Calculated properties

tin(II) sulfide (space group #194)
functional: PBEsol
crystallographic density Dx: 5.291 g/cm³
average nearest-neighbor distance: 2.885 angstrom
unit-cell parameter a: 3.867 angstrom
c: 7.308 angstrom
shortest distance between tin and a neighbouring atom: 2.885 angstrom
experimental value: SnS (Pnma): density 5.08 g/cm³ (288 to 298 K)